Simulation summary

r2SCAN+D3(BJ) predicts that InSbSeTe2 in C2/m has a density ρ of 6.225 g/cm3, a nearest-neighbor distance averaged over all atoms of 2.840 Å, an a-axis length of 20.21 Å, a unit-cell parameter b of 4.148 Å, a c of 7.308 Å and a lattice parameter β (conventional cell) of 96.35 °. DFT (PBEsol) predicts that Ru5NiFe2 in I4/mmm, #139 has a lowest zone-centre optic mode frequency (negative when imaginary) of 109.5 cm^-1. DFT (r2SCAN) predicts that GaPt2Mn in P4/mmm, #123 (remark: not the ground state; without LO-TO splitting) has a highest optical phonon frequency at Γ of 224 cm^-1. PET-MAD-S 1.6 (machine-learned potential) gives YIn2Si2 in I4/mmm, #139 an enthalpy of formation of -0.09 eV atom⁻¹.